Computed values

When Ca3PbGa4O10 (space group P1, No. 1) is calculated with WC (remark: doubtful: it includes the strain energy of another functional's geometry), the mixing energy relative to Ca2Ga2O5 and Pb2Ga2O5 in the Ima2 structure is 3.432 meV atom⁻¹.